SevenNet-0 (machine-learned potential) run on KNbO3 [P4mm], Se substituting for O (next to 2 Nb), 1 in 24 finished: ΔE_sub = 4.34 eV
LAK run on lithium peroxide (LiO) [P4₂/mnm, No. 136], Na-for-Li substitution, 1/16 substitution (remark: doubtful: it includes the strain energy of another functional's geometry) finished: ΔE_sub = 0.93 eV